Calculated properties

DFT-r2SCAN gives Ti6Nb3Au (P21/m) a states at the Fermi level of 1.08 per eV per atom. DFT-r2SCAN predicts that Nb2VIn (P4/mmm) has a states at the Fermi level of 0.54 per eV per atom. DFT-r2SCAN predicts that CrAl6 (Cmcm) has a states at the Fermi level of 0.40 per eV per atom. DFT-r2SCAN predicts that EuPd2As2 (I4/mmm) has a states at the Fermi level of 0.49 per eV per atom. DFT-r2SCAN gives La4NiAl12 (Im-3m) a states at the Fermi level of 0.28 per eV per atom. DFT-r2SCAN predicts that ZrFeAl4 (Pmma) has a states at the Fermi level of 0.34 per eV per atom. DFT-r2SCAN gives NaPd3Si2 (Imm2) a states at the Fermi level of 0.20 per eV per atom. DFT-r2SCAN predicts that C15 LaOs2 (Fd-3m) has a states at the Fermi level of 1.07 per eV per atom. DFT-r2SCAN gives BaIrIn (P21/c) a states at the Fermi level of 0.44 per eV per atom. DFT-r2SCAN gives Pd2Ag3Au4 (C2/m) a states at the Fermi level of 0.26 per eV per atom. DFT-r2SCAN gives Sc2Zr4Ga3C3 (C2/c) a states at the Fermi level of 0.33 per eV per atom. DFT-r2SCAN gives Pt8Zn2Ge (C2/m) a states at the Fermi level of 0.57 per eV per atom.